r2SCAN+rVV10 gives Cs4RbTlBi2 (P-6m2, #187) a formation energy of -0.41 eV per atom.
HSE06 predicts that Cs4NaNp3O12 (Immm, #71) has a calculated band gap of 2.78 eV.